First-principles data

Calculations on Fe$_9$PtPd$_2$ (space group P4/mmm) with GGA-PBEsol yield an average DOS within approximately ±0.4 eV of the Fermi level of 1.156 states/eV per atom, a spin polarization near E$_F$ of -44.59 % and a largest single-site spin moment (m$_{max}$) of 2.668 Bohr magnetons. With r2SCAN+rVV10, we obtain for WRu$_3$O$_8$ (space group P2/m) (+4.5% equibiaxial strain in (001), other strain components zero) (remark: doubtful: the average over energy may be far from the value at the Fermi level itself, and can even change the other way) an average DOS within approximately ±0.4 eV of the Fermi level of 0.611 states/eV per atom. With r²SCAN, we obtain for HfRuV$_2$S$_8$ (space group P2/m) an average DOS within approximately ±0.4 eV of the Fermi level of 0.575 states/eV per atom. With r²SCAN, we obtain for Pt$_5$Ni$_3$Ge$_2$Si$_6$ (space group Pm) an average DOS within approximately ±0.4 eV of the Fermi level of 0.253 states/eV per atom. With r2SCAN+rVV10, we obtain for Mg$_{10}$AlAs (space group Amm2) an average DOS within approximately ±0.4 eV of the Fermi level of 0.359 states/eV per atom. With AM05, we obtain for NbSSe (space group P3m1) (remark: doubtful) an average DOS within approximately ±0.4 eV of the Fermi level of 0.686 states/eV per atom. Calculations on TaMo$_3$Se$_8$ (space group P$\bar{6}$m2) (biaxially strained by +0.8% in the (0001) plane) with PBE+D3(BJ) (remark: doubtful) yield an average DOS within approximately ±0.4 eV of the Fermi level of 0.197 states/eV per atom. With GGA-PBEsol, we obtain for WTi$_2$VS$_8$ (space group Cmm2) an average DOS within approximately ±0.4 eV of the Fermi level of 0.590 states/eV per atom.